First-principles data

At the HSE06 on r2SCAN geometries level, an O atom (bonded to 1 In and 2 Ga; 3.20 Å from the defect) at an O vacancy (charge 0; the missing O was bonded to 1 In and 3 Zn; nearest metals Zn at 1.6 Å, Zn at 1.8 Å, In at 1.9 Å, Zn at 2.5 Å and Ga at 3.3 Å) in InGaZnO₄ in the amorphous phase (remark: such values missed their lab check; a learned potential made the glass) shows a quadrupole coupling C_Q of ¹⁷O of 4.55 MHz.